[r²SCAN] LaYMgAg (F-43m): electrons per atom (filled shells, Ag 4d) = 9.7, band centre from the Fermi level (filled shells, Ag 4d) = -4.83 eV
[r²SCAN] Y₂CuAuGe₂ (P3m1, #156): sunlight absorbed by an opaque piece = 46 %, daylight through a 10 nm film = 16 %, width of hyperbolic range = 0.00 eV, mean interband ε2 from 800 to 2500 nm = 13